Simulation summary

CsTlCl3 (space group Fm-3m, no. 225) / DFT-PBE / cell volume per atom 36.2 Å3/atom